First-principles data

crystal & case & method & remark & result \\
\hline
H-covered Si(111) with one adatom bound to each topmost Si & etch step (*Si)SiI3 + HCl(g) → *SiH + SiI3Cl(g) (HCl breaking the last Si-Si back bond), periodic slab with a lateral area of 1.15 nm² & transition-state theory on r2SCAN+rVV10 & this method missed its lab check on barriers; a lower path may exist & log10 of the forward rate per vacant site (s⁻¹) from the gas at a reactant partial pressure of 1 Torr and 25 °C -32.0; log10 of the forward rate per vacant site (s⁻¹) from the gas at a reactant partial pressure of 1 Torr and 250 °C -17.1; log10 of the forward rate per vacant site (s⁻¹) from the gas at a reactant partial pressure of 1 Torr and 600 °C -9.0; log10 of the rate constant in s⁻¹ for reaction from the adsorbed state at 25 °C -26.4; log10 of the rate constant in s⁻¹ for reaction from the adsorbed state at 250 °C -10.2 \\
adsorbate-free m-HfO$_2$(001) & etch step *Hf + *OH + HF(g) → *Hf-F + H2O(g) (HF turning OH into H2O; once the site has reacted with 1 HF), lateral cell area of 1.06 nm² & transition-state theory on r2SCAN+rVV10 & not checked against measurements; a lower path may exist; the products lie above the transition state; the surface is metastable, as it has a lower form & base-10 logarithm of the forward rate per unoccupied site in s⁻¹, from the gas at 1 Torr, 250 °C 4.8; base-10 logarithm of the forward rate per unoccupied site in s⁻¹, from the gas at 1 Torr, 600 °C 3.9; log10 of the rate constant (s⁻¹) from the adsorbed state at 25 °C 2.8; log10 of the rate constant (s⁻¹) from the adsorbed state at 250 °C 7.1; log10 of the rate constant (s⁻¹) from the adsorbed state at 600 °C 9.4 \\
Si$_{0.5}$Ge$_{0.5}$(100)-2×1 with one H saturating the dangling bond of each dimer atom & etch step (*Si)Si(OH)3 + H2O(g) → *SiH + Si(OH)4(g) (H2O breaking the last Si-Si back bond; once the site has reacted with 2 H2O), 1.22 nm² cell, at the silicon atom that initially has bonds of 1.63, 1.64 and 1.65 Å to oxygen and 2.36 Å to silicon and loses the 2.36 Å bond & transition-state theory on HSE06-D3(BJ)//r2SCAN+rVV10 with a ωB97M-V cluster correction & r2SCAN+rVV10 missed its lab check on barriers; one random arrangement of the alloy & log10 of the forward rate per vacant site (s⁻¹) from the gas at a reactant partial pressure of 1 Torr and 25 °C -17.1; log10 of the forward rate per vacant site (s⁻¹) from the gas at a reactant partial pressure of 1 Torr and 250 °C -9.2; log10 of the forward rate per vacant site (s⁻¹) from the gas at a reactant partial pressure of 1 Torr and 600 °C -4.8; log10 of the rate constant in s⁻¹ for reaction from the adsorbed state at 25 °C -13.1; log10 of the rate constant in s⁻¹ for reaction from the adsorbed state at 250 °C -2.6; log10 of the rate constant in s⁻¹ for reaction from the adsorbed state at 600 °C 3.0 \\
α-cristobalite SiO$_2$(101) at a single-silanol coverage of 4.9 groups/nm² & etch step (*O)2SiF2 + SF4(g) → (*O)SiF3 + *OSF3 (SF4 breaking the Si-O back bond; once the site has reacted with 1 HF), periodic slab with a lateral area of 1.63 nm² & transition-state theory on RPBE//r2SCAN+rVV10 & r2SCAN+rVV10 missed its lab check on barriers & log10 of the forward rate per vacant site (s⁻¹) from the gas at a reactant partial pressure of 1 Torr and 25 °C -31.7; log10 of the forward rate per vacant site (s⁻¹) from the gas at a reactant partial pressure of 1 Torr and 250 °C -18.2; log10 of the forward rate per vacant site (s⁻¹) from the gas at a reactant partial pressure of 1 Torr and 600 °C -10.9 \\
clean Ge(001)-(2×1) & reaction C2H2(g) → C2H2* (addition to dangling bonds; one C atom bonds to each site) at the two atoms of one dimer (bare Ge and bare Ge), 2.56 nm² slab cell & transition-state theory on HSE06-D3(BJ)//r2SCAN+rVV10 & r2SCAN+rVV10 missed its lab check on barriers & log10 of the rate in s⁻¹ per unoccupied site for gas-phase reactant at 1 Torr crossing the barrier at 300 °C 4.7; log10 of the rate in s⁻¹ per unoccupied site for gas-phase reactant at 1 Torr crossing the barrier at 400 °C 4.4; log10 of the rate in s⁻¹ per unoccupied site for gas-phase reactant at 1 Torr crossing the barrier at 500 °C 4.2; log10 of the rate constant in s⁻¹ from the adsorbed state at 300 °C 9.5; log10 of the rate constant in s⁻¹ from the adsorbed state at 400 °C 9.9; log10 of the rate constant in s⁻¹ from the adsorbed state at 500 °C 10.1 \\